Computed values

According to optB88-vdW//rev-vdW-DF2, SiH3SiH2 adsorbed on Ni/Si-terminated NiSi(111) precovered with 1.9 (EtCp) per nm² (1.54 nm² of surface per periodic cell) (remark: the same calculation in rev-vdW-DF2 missed its lab check on clean surfaces; the clean surface's cell may differ in width) has a change in adsorbate binding energy from the clean surface (positive = weakened, negative = strengthened) of -0.10 eV. According to rev-vdW-DF2, Ir(CH2CHCHCH2)Cp adsorbed on Ir(111) precovered with 1.9 (Cp) per nm² (1.61 nm² cell) (remark: this method missed its lab check on clean surfaces; the layer has a lower arrangement that the search missed; it binds differently on the clean surface) has a change in adsorbate binding energy from the clean surface (positive = weakened, negative = strengthened) of 0.12 eV. According to r2SCAN+rVV10//rev-vdW-DF2, N2H4 adsorbed on Ru(10-15) precovered with 1.2 chd per nm² (1.69 nm² cell, chd: 1,3-cyclohexadiene) (remark: the same calculation in rev-vdW-DF2 missed its lab check on clean surfaces; the clean surface's cell may differ in width) has a change in adsorbate binding energy from the clean surface (positive = weakened, negative = strengthened) of 0.47 eV. According to rev-vdW-DF2, Mo(C6H6)2 adsorbed on Mo(321) with a precoverage of 10.8 NH nm⁻² (1.67 nm² of surface per periodic cell) (remark: this method missed its lab check on clean surfaces; an adsorbed state may be short-lived; it may split as it lands; an adsorbate's ring lies on the surface, and has nearly left its metal; it binds differently on the clean surface) has a change in adsorbate binding energy from the clean surface (positive = weakened, negative = strengthened) of 4.73 eV. At the RPBE//rev-vdW-DF2 level, RuCl2(CO)3 adsorbed on Al-terminated RuAl(100) precovered with 14.9 Al per nm² (1.61 nm² cell) (remark: the same calculation in rev-vdW-DF2 missed its lab check on clean surfaces; the surface itself rearranges; it may split as it lands; an adsorbed state may be short-lived; the layer is metastable; the clean surface's cell may differ in width) shows a change in adsorbate binding energy from the clean surface (positive = weakened, negative = strengthened) of 1.60 eV. According to rev-vdW-DF2, SiH2I on the Si-terminated (112) surface of tetragonal MoSi2 bearing 1.8 C6H6 species per nm² (1.65 nm² of surface per periodic cell) (remark: this method missed its lab check on clean surfaces; the clean surface's cell may differ in width) has a change in adsorbate binding energy from the clean surface (positive = weakened, negative = strengthened) of 0.01 eV. At the rev-vdW-DF2 level, AlI3 adsorbed on Al/Ni-terminated NiAl(110) precovered with 1.2 iPr-amd per nm² (1.64 nm² cell, iPr-amd: N,N'-diisopropylacetamidinate) (remark: this method missed its lab check on clean surfaces; a bond is so stretched that an adsorbate may be little more than its pieces; an adsorbed state may be short-lived; it may split as it lands; the clean surface's cell may differ in width) shows a change in adsorbate binding energy from the clean surface (positive = weakened, negative = strengthened) of 0.19 eV. According to optB88-vdW//rev-vdW-DF2, N2H4 on Rh(111) + 2.5 Me-amd/nm² precoverage (1.57 nm² cell, Me-amd: N,N'-dimethylacetamidinate) (remark: the same calculation in rev-vdW-DF2 missed its lab check on clean surfaces; the clean surface's cell may differ in width) has a change in adsorbate binding energy from the clean surface (positive = weakened, negative = strengthened) of 0.18 eV. At the r2SCAN+rVV10//rev-vdW-DF2 level, SiH2I adsorbed on Si-terminated CoSi2(111) precovered with 3.4 (EtCp) per nm² (1.49 nm² cell) (remark: the same calculation in rev-vdW-DF2 missed its lab check on clean surfaces; the layer rearranges into a higher form than its reference, and a lower one may exist; the layer has a lower arrangement that the search missed; the clean surface's cell may differ in width) shows a change in adsorbate binding energy from the clean surface (positive = weakened, negative = strengthened) of 0.44 eV. At the r2SCAN+rVV10//rev-vdW-DF2 level, adsorbed SiH2I2 on the silicon-terminated (110) surface of Mo3Si already bearing 3.7 N(CH3)2 per square nanometer (1.35 nm² of surface per periodic cell) (remark: the same calculation in rev-vdW-DF2 missed its lab check on clean surfaces; the layer rearranges into a higher form than its reference, and a lower one may exist; an adsorbed state may be short-lived; it may split as it lands; the search may have missed a lower arrangement of the layer) shows a change in adsorbate binding energy from the clean surface (positive = weakened, negative = strengthened) of 0.43 eV.